Computed values

Calculations on Br1 Ca2 Cl2 O2 (C2/m, no. 12) with PBEsol (remark: doubtful: the cell and its end members may not have kept one structure) yield an energy of mixing from Ca2O2Cl3 and Ca2O2Br3 in the C2/m structure of -21.20 meV/atom.